{"compound": "LaZn6", "space_group": "Pnma", "method": "r²SCAN", "La 5d partial density of states at the Fermi level per eV per La atom": 1.09, "La 4f partial density of states at the Fermi level per eV per La atom": 0.12, "Zn 3d partial density of states at the Fermi level per eV per Zn atom": 0.010}
{"compound": "Mg2Pt4AlSi3", "space_group": "P-4m2", "method": "r²SCAN", "Pt 5d partial density of states at the Fermi level per eV per Pt atom": 0.30, "Al 3p partial density of states at the Fermi level per eV per Al atom": 0.35, "Si 3p partial density of states at the Fermi level per eV per Si atom": 0.58}
{"compound": "Ba3In2", "space_group": "C2/c", "method": "r²SCAN", "Ba 5d partial density of states at the Fermi level per eV per Ba atom": 0.57, "In 5s partial density of states at the Fermi level per eV per In atom": 0.010, "In 5p partial density of states at the Fermi level per eV per In atom": 0.74}
{"compound": "Sr2Mg4Ag3Zn", "space_group": "P-4m2", "method": "r²SCAN", "Sr 4d partial density of states at the Fermi level per eV per Sr atom": 0.85, "Ag 4d partial density of states at the Fermi level per eV per Ag atom": 0.027, "Zn 3d partial density of states at the Fermi level per eV per Zn atom": 0.004}
{"compound": "MgAu7", "space_group": "Fm-3m", "method": "r²SCAN", "Au 5d partial density of states at the Fermi level per eV per Au atom": 0.10}
{"compound": "Rh4Pt3Zn", "space_group": "C2/m", "method": "r²SCAN", "Rh 4d partial density of states at the Fermi level per eV per Rh atom": 1.61, "Pt 5d partial density of states at the Fermi level per eV per Pt atom": 1.07, "Zn 3d partial density of states at the Fermi level per eV per Zn atom": 0.023}
{"compound": "AlB2-type ErSi2", "method": "r²SCAN", "Er 5d partial density of states at the Fermi level per eV per Er atom": 0.62, "Si 3p partial density of states at the Fermi level per eV per Si atom": 0.36}
{"compound": "LaMgRu", "space_group": "C2/m", "method": "r²SCAN", "La 5d partial density of states at the Fermi level per eV per La atom": 0.45, "La 4f partial density of states at the Fermi level per eV per La atom": 0.068, "Ru 4d partial density of states at the Fermi level per eV per Ru atom": 0.44}
{"compound": "V5Se2S2", "space_group": "C2/m", "method": "r²SCAN", "V 3d partial density of states at the Fermi level per eV per V atom": 0.10, "Se 4p partial density of states at the Fermi level per eV per Se atom": 0.005, "S 3p partial density of states at the Fermi level per eV per S atom": 0.006}
{"compound": "Sr4Au3Ge", "space_group": "Pmm2", "method": "r²SCAN", "Sr 4d partial density of states at the Fermi level per eV per Sr atom": 0.62, "Au 5d partial density of states at the Fermi level per eV per Au atom": 0.049, "Ge 4s partial density of states at the Fermi level per eV per Ge atom": 0.014, "Ge 4p partial density of states at the Fermi level per eV per Ge atom": 1.43}
{"compound": "CaCu2Zn4", "space_group": "I4/mmm", "method": "r²SCAN", "Ca 3d partial density of states at the Fermi level per eV per Ca atom": 0.50, "Cu 3d partial density of states at the Fermi level per eV per Cu atom": 0.089, "Zn 3d partial density of states at the Fermi level per eV per Zn atom": 0.006}
{"compound": "V4W4Cr", "space_group": "I4/mmm", "method": "r²SCAN", "V 3d partial density of states at the Fermi level per eV per V atom": 0.95, "W 5d partial density of states at the Fermi level per eV per W atom": 0.42, "Cr 3d partial density of states at the Fermi level per eV per Cr atom": 0.56}